{"formula": "hexagonal ScAgGe (10-10) surface", "sg": "P-62m", "case": "3.9 Å slab", "xc": "PBEsol", "surface energy [J/m^2]": 1.55}
{"formula": "beta-silicon nitride (0001) surface", "case": "7.3 Å slab", "xc": "LDA", "surface energy [J/m^2]": 3.27, "expt.": "Si3N4 (phase not stated): mean surface energy 1.8 J/m² (powder, clean, not oxidised)"}
{"formula": "VW2N3", "sg": "Amm2", "case": "(010) surface, 8.5 Å film", "xc": "PET-OMat-S (machine-learned potential)", "surface energy [J/m^2]": 2.18}
{"formula": "trigonal potassium aluminum molybdate (10-10) surface", "sg": "P-3m1", "case": "9.7 Å slab", "xc": "r2SCAN", "surface energy [J/m^2]": 2.23}
{"formula": "trigonal InAl2As3 (11-20) surface", "sg": "P3m1", "case": "8.3 Å slab", "xc": "SCAN", "remark": "doubtful: it includes the strain energy of another functional's geometry", "surface energy [J/m^2]": 0.71}
{"formula": "rhombohedral AuSbTe2 (11-20) surface", "sg": "R3m", "case": "4.1 Å slab", "xc": "PBE", "surface energy [J/m^2]": 0.22}
{"formula": "orthorhombic Nb2RhGa (110) surface", "sg": "Pmmm", "case": "11.6 Å slab", "xc": "PW91", "remark": "doubtful: it includes the strain energy of another functional's geometry", "surface energy [J/m^2]": 1.63}
{"formula": "β-NiMn (110) surface", "case": "8.3 Å slab", "xc": "MEAM (force field)", "surface energy [J/m^2]": 1.19}
{"formula": "orthorhombic Hf2CN (010) surface", "sg": "Pmmn", "case": "9.2 Å slab", "xc": "PBEsol", "remark": "doubtful: it includes the strain energy of another functional's geometry", "surface energy [J/m^2]": 1.83}
{"formula": "orthorhombic HfPtSi (110) surface", "sg": "Pnma", "case": "6.7 Å slab", "xc": "r2SCAN", "remark": "doubtful: it includes the strain energy of another functional's geometry", "surface energy [J/m^2]": 2.25}
{"formula": "orthorhombic Cd2HgSTe2 (010) surface", "sg": "Imm2", "case": "4.5 Å slab", "xc": "PBEsol", "surface energy [J/m^2]": 0.23}
{"formula": "t-tellurium (0001) surface", "case": "21.8 Å slab", "xc": "PBEsol", "surface energy [J/m^2]": 0.47}
{"formula": "orthorhombic Pb3HgSeTe3 (010) surface", "sg": "Amm2", "case": "18.2 Å slab", "xc": "PBEsol", "surface energy [J/m^2]": 0.36}
{"formula": "dhcp cobalt (0001) surface", "case": "18.2 Å slab", "xc": "LDA", "remark": "doubtful: it includes the strain energy of another functional's geometry", "surface energy [J/m^2]": 2.99, "expt.": "Co (phase not stated): mean surface energy 1.95 J/m² (at melting point)"}
{"formula": "rhombohedral ordered Mg0.75Zn0.25O (11-20) surface", "sg": "R-3m", "case": "4.5 Å slab", "xc": "r²SCAN+D4", "remark": "doubtful: it includes the strain energy of another functional's geometry", "surface energy [J/m^2]": 2.51}
{"formula": "NaCl-type lanthanum arsenide (110) surface", "case": "6.6 Å slab", "xc": "PET-OMAD-S (machine-learned potential)", "surface energy [J/m^2]": 0.97}
{"formula": "orthorhombic AlGa2N3 (100) surface", "sg": "Imm2", "case": "4.7 Å slab", "xc": "PBE", "remark": "doubtful: it includes the strain energy of another functional's geometry", "surface energy [J/m^2]": 2.09}
{"formula": "monoclinic hafnium oxide (010) surface", "case": "7.8 Å slab", "xc": "PET-OMAD-S+D3(BJ) (machine-learned potential)", "surface energy [J/m^2]": 3.21}
{"formula": "PdPtS2", "sg": "P2/m", "case": "(100) surface, 15.3 Å film", "xc": "MACE-MPA-0 (machine-learned potential)", "surface energy [J/m^2]": 0.67}
{"formula": "cubic molybdenum monocarbide (110) surface", "sg": "F-43m", "case": "8.2 Å slab", "xc": "PET-MAD-S 1.6 (machine-learned potential)", "surface energy [J/m^2]": 1.83}
{"formula": "cubic Na2CdSi (110) surface", "sg": "F-43m", "case": "4.9 Å slab", "xc": "PBEsol", "remark": "doubtful: it includes the strain energy of another functional's geometry", "surface energy [J/m^2]": 0.31}
{"formula": "Pd5Ni", "sg": "P-3m1", "case": "(10-10) surface, 9.6 Å film", "xc": "WC", "remark": "doubtful: it includes the strain energy of another functional's geometry", "surface energy [J/m^2]": 1.95}
{"formula": "InBP2", "sg": "R3m", "case": "(11-20) surface, 3.6 Å film", "xc": "LDA", "surface energy [J/m^2]": 0.35}
{"formula": "AlZr", "sg": "P-6m2", "case": "(11-20) surface, 7.7 Å film", "xc": "PBE", "surface energy [J/m^2]": 1.28}
{"formula": "rhombohedral AlVC2 (11-20) surface", "sg": "R3m", "case": "4.9 Å slab", "xc": "LDA", "remark": "doubtful: it includes the strain energy of another functional's geometry", "surface energy [J/m^2]": 2.40}
{"formula": "Ba2CaOsO6", "sg": "Fm-3m", "case": "(110) surface, 9.0 Å film", "xc": "PET-OMat-S (machine-learned potential)", "surface energy [J/m^2]": 0.91}
{"formula": "Al", "sg": "Fm-3m", "case": "(001) surface, 10.0 Å film", "xc": "r²SCAN+D3(BJ)", "surface energy [J/m^2]": 1.36, "expt.": "Al (fcc, Fm-3m): mean surface energy 1.14 J/m²"}
{"formula": "rhombohedral GaAlO3 (0001) surface", "sg": "R-3", "case": "4.4 Å slab", "xc": "PBEsol", "surface energy [J/m^2]": 1.21}
{"formula": "anti-rutile dititanium nitride (100) surface", "case": "12.4 Å slab", "xc": "WC", "remark": "doubtful: it includes the strain energy of another functional's geometry", "surface energy [J/m^2]": 3.10}
{"formula": "tetragonal cupric oxide (101) surface", "sg": "P42/mmc", "case": "10.1 Å slab", "xc": "PBE+D3(BJ)", "remark": "doubtful: it includes the strain energy of another functional's geometry", "surface energy [J/m^2]": 0.97}
{"formula": "BCT-zinc oxide (100) surface", "case": "5.5 Å slab", "xc": "PBEsol", "surface energy [J/m^2]": 0.62}
{"formula": "beta-tin silicon (001) surface", "sg": "I41/amd", "case": "5.3 Å slab", "xc": "LDA", "surface energy [J/m^2]": 0.93, "expt.": "Si (Fd-3m): surface energy 1.24 J/m²"}